DFT results

* As on Ga's site near the interface of Al2O3 on As-terminated GaAs(001), 8.1 Å into the GaAs from interface 2, the lower As-terminated (001) face of GaAs against Al2O3, at a site bonded to 4 As: HSE06 (remark: one site in one model; this method missed its lab check) thermodynamic charge-state transition energy (+1/0) measured from the valence band top of amorphous Al2O3 4.38 eV, E_C − E_t (+1/0, a-Al2O3) 1.06 eV
* a Ga vacancy near the interface of Al2O3 on In0.5Ga0.5As(110), 1.0 Å into the In0.5Ga0.5As from interface 1, the upper (110) face of In0.5Ga0.5As against Al2O3, at a site bonded to 3 As + 1 O: HSE06 (remark: one site in one model; one charge is only metastable; the defect moves or rebonds away from this site; includes a wider rearrangement of the stack; not converged with the cell's size; this method missed its lab check) thermodynamic charge-state transition energy (+3/+1) measured from the valence band top of amorphous Al2O3 3.87 eV, E_C − E_t (+3/+1, a-Al2O3) 1.57 eV, (+2/+1) charge transition level above the VBM of In0.5Ga0.5As -0.29 eV, energy from the +2/+1 defect transition level up to the In0.5Ga0.5As CBM 0.81 eV, thermodynamic charge-state transition energy (+2/+1) measured from the valence band top of amorphous Al2O3 3.81 eV, E_C − E_t (+2/+1, a-Al2O3) 1.63 eV
* Al-vacancy defect near the interface between Al2O3 and Al0.25Ga0.75N(0001), in Al0.25Ga0.75N, 6.0 Å from interface 1 (Al0.25Ga0.75N (0001), Ga face, against Al2O3), 4 N neighbours: HSE06 (remark: one site in one model; this method missed its lab check) thermodynamic charge-state transition energy (-1/-2) measured from the valence band top of amorphous Al2O3 2.24 eV, E_C − E_t (-1/-2, a-Al2O3) 3.19 eV, (-2/-3) charge transition level above the VBM of Al0.25Ga0.75N 2.47 eV, energy from the -2/-3 defect transition level up to the Al0.25Ga0.75N CBM 1.25 eV, thermodynamic charge-state transition energy (-2/-3) measured from the valence band top of amorphous Al2O3 2.67 eV, E_C − E_t (-2/-3, a-Al2O3) 2.77 eV
* V_O near the a-Al2O3/a-SiO2 interface, a-SiO2 side of interface 1, d = 0.5 Å: HSE06 (remark: one site in one model; one charge is only metastable; the defect moves or rebonds away from this site; this method missed its lab check) thermodynamic charge-state transition energy (0/-1) measured from the valence band top of amorphous Al2O3 6.41 eV
* interstitial H near the interface of Al2O3 on 4H-SiC(0001), 2.5 Å into the 4H-SiC from interface 2, the C face, (000-1), of 4H-SiC against Al2O3, bonded to 1 C + 1 Si at charge +1, bonded to 1 C at charge -1: HSE06 (remark: one site in one model; a metastable level; this method missed its lab check) thermodynamic charge-state transition energy (0/-1) measured from the valence band top of amorphous Al2O3 4.31 eV, E_C − E_t (0/-1, a-Al2O3) 1.13 eV